We ran r2SCAN on HSE06 geometries on a zirconium–zirconium defect pair (Zr_Y–Zr_Y) in cubic yttrium(III) oxide (space group Ia-3) (charge -1, spin 1/2, on the Y site with 6 O at a mean 2.28 Å and the Y site with 6 O at a mean 2.28 Å, about C1 symmetry, nucleus: O with 4 Y at 2.24 to 2.34 Å, 4.05 Å from the atom with the most spin) (remark: in a test radical the isotropic part was over 25% off the all-electron value) and found that its isotropic ¹⁷O hyperfine coupling a is -11.6 MHz and its axial ¹⁷O hyperfine coupling b (A∥ = a + 2b) is -2.69 MHz.
When gaseous AlHI (name: hydridoiodoaluminium) is calculated with G0W0@ωB97X-D3(BJ)//ωB97X-D3(BJ) (remark: not checked against measurements), the binding energy of occupied level 7 (counted from the highest, with levels of like energy grouped) is 14.3 eV and the binding energy of occupied level 8 (counted from the highest, with levels of like energy grouped) is 21.1 eV.
We ran B3LYP-D4/C-PCM with no outer waters on the water-solvated [Ta(C5H8NO4)(OH)4(H2O)] complex (octahedral, singlet, ligand bound by 1 carboxyl O, protonated at amine N; ligand, in any protonation state: L-glutamate) and found that its highest harmonic wavenumber is 3837 cm-1.
We ran RPBE on oxygen diffusing through bulk ruthenium (remark: the same calculation in r2SCAN missed its lab check) and found that its energy of the substitutional O above the most stable state of O there is 0.17 eV and its energy of the interstitial O above the most stable state of O there is 0.00 eV.
When an iron–arsenic defect pair (Fe_Ga–As_N) in gallium(III) nitride (lowest formation energy configuration for each q) is calculated with hybrid DFT (HSE06) (remark: not checked against measurements), the transition level above the valence band top at a hydrostatic volume change of -1.5% (0/-1) is 2.674 eV, the transition level above the valence band top at a hydrostatic volume change of +1.5% (0/-1) is 2.623 eV, the transition level above the valence band top at -2% biaxial strain in the (001) plane (0/-1) is 2.622 eV, the transition level above the valence band top at +2% biaxial strain in the (001) plane (0/-1) is 2.511 eV, the transition level above the valence band top at -1% strain under uniaxial stress along [100] in the most favourable orientation (0/-1) is 2.603 eV and the transition level above the valence band top at +1% strain under uniaxial stress along [100] in the most favourable orientation (0/-1) is 2.607 eV.
We ran rev-vdW-DF2//r2SCAN+rVV10 on the ligand transfer F* + Ga(CH3)3 → CH3* + GaF(CH3)2, which hands CH3 to a top Sc atom (originally bonded to 5 F) on ScF3(100) at its fivefold site (1.62 nm² cell) (remark: r2SCAN+rVV10 missed its lab check on barriers; a lower path may exist) and found that its activation barrier (from the adsorbed state) is 1.16 eV, its transition-state energy (relative to the separated reactants) is 0.14 eV, its reverse barrier (from the adsorbed products) is 0.15 eV and its overall barrier (largest rise from any state to a later one, desorption included) is 2.44 eV.
We ran DFT (r2SCAN) on cadmium-doped germanium (Fd-3m) with a substitutional dopant concentration of 3.4×10²⁰ cm⁻³ (0.781 at.%) (periodically repeated neutral dopants, lattice constants fixed at the undoped r2SCAN values, no SOC, L-point conduction band edge) (remark: the same calculation in HSE06 missed its lab check; the band edge that is followed isn't the host's outermost in this method) and found that its computed change in the band gap on doping (between the host-like band edges) is -0.160 eV.
When interstitial nickel (Ni_i) diffusion in hafnon (hafnium orthosilicate) (path: the lowest for long-range travel along one line, charge +2) is calculated with DFT-PBEsol (remark: the supercell may bias an open shell's anisotropy; not checked against measurements), the lowest principal value of the saddle's elastic dipole less the ground state's orientation average (positive if it expands the crystal) is -1.2 eV, the middle principal value of the saddle's elastic dipole less the ground state's orientation average (positive if it expands the crystal) is 2.7 eV and the highest principal value of the saddle's elastic dipole less the ground state's orientation average (positive if it expands the crystal) is 5.9 eV.
We ran ωB97M-V with measured sublimation enthalpies on the reaction Cu(acac)2(g) + 1/2 (CH3)2NNH2(g) → Cu(s) + 4/3 Hacac(g) + 2/3 CH3CCH(g) + 2/3 CH2CO(g) + 1/2 CH2NH(g) + 1/2 HCN(g) + 2/3 H2O(g) (Hacac: acetylacetone (enol), acac: acetylacetonate) (remark: this method missed its lab check) and found that its reaction enthalpy at 298 K is 1.94 eV.
We ran ωB97M-V//ωB97X-D3(BJ) on the gas-phase ligand exchange Nb(CH3)3Cl2 + Zn(C2H5)2 → Nb(C2H5)(CH3)2Cl2 + Zn(C2H5)(CH3) and found that its Eckart tunneling factor at the highest transition state (100 °C) is 1, its Eckart tunneling factor at the highest transition state (200 °C) is 1, its Eckart tunneling factor at the highest transition state (300 °C) is 1 and its Eckart tunneling factor at the highest transition state (400 °C) is 1.
When interstitial H near the interface of SiO2 on Si0.75Ge0.25(110) strained to Si (0.4 Å inside a-SiO2 from interface 1, Si coordination number 1 (q = +1) and 1 (q = -1)) is calculated with HISS (remark: one site in one model; shallow levels aren't counted; its rebonding leaves an atom further out short of a bond), the stable charge with the Fermi level at the VBM of Si0.75Ge0.25 is 1 e and the stable charge with the Fermi level at the CBM of Si0.75Ge0.25 is -1 e.
When Si3H8/Mo3Si(110) (Si termination, PF3 precoverage 3.7 nm⁻²) (slab area 1.35 × 10⁻¹⁴ cm² per cell) is calculated with optB88-vdW//rev-vdW-DF2 (remark: the same calculation in rev-vdW-DF2 missed its lab check on clean surfaces; the layer rearranges into a higher form than its reference, and a lower one may exist), the adsorption energy (negative if bound) is -1.31 eV.
We ran hybrid DFT (HSE06) on N on O's site in amorphous Ga-Zn oxide (Ga:Zn = 1:1) (at an O site originally bonded to Ga at 1.85 Å, Ga at 1.89 Å, Zn at 1.97 Å, Fermi level at the conduction band minimum, against ½N2 and ½O2) (remark: a learned potential made the glass; not checked against measurements, and a related check on crystals missed; one site in one model; includes a lasting rearrangement of the glass) and found that its formation energy (charge -1) is 3.03 eV.
When Fe on Ga's site near the interface of amorphous Al2O3 on amorphous InGa3Zn2O8 (0.4 Å into the amorphous InGa3Zn2O8 from interface 1, at a site bonded to 4 O) is calculated with hybrid DFT (HSE06) (remark: one site in one model; the glass itself may hold the carrier; includes a wider rearrangement of the stack; not converged with the cell's size; an unsure charge correction), the transition level above valence band of amorphous Al2O3 (+1/0) is 1.65 eV and the transition level below conduction band of amorphous Al2O3 (+1/0) is 3.79 eV.
We ran G0W0@ωB97X-D3(BJ)//ωB97X-D3(BJ) on gaseous SnMe3(NC4H8) (name: trimethyl(pyrrolidino)tin) (remark: not checked against measurements) and found that its binding energy of occupied level 14 (counted from the highest, with levels of like energy grouped) is 21.9 eV, its binding energy of occupied level 15 (counted from the highest, with levels of like energy grouped) is 22.4 eV, its binding energy of occupied level 16 (counted from the highest, with levels of like energy grouped) is 22.9 eV, its binding energy of occupied level 17 (counted from the highest, with levels of like energy grouped) is 23.5 eV and its binding energy of occupied level 18 (counted from the highest, with levels of like energy grouped) is 27.4 eV.
When the second transition state in the aqueous cleavage of the Si-Si bond of Si(OH)3-SiH2PH2 (a cluster model of phosphorus-doped silicon) by F⁻ (3 further explicit waters, etchant at 1 mol/L, associative path; at this point: Si-Si breaks and H transfer) is calculated with ωB97M-V/SMD//B3LYP-D4, the Si-Si Wiberg bond order (bond to the leaving group) is 0.16, the intrinsic atomic orbital charge on the central Si is 1.94 e and the intrinsic atomic orbital charge on the leaving Si is -0.22 e.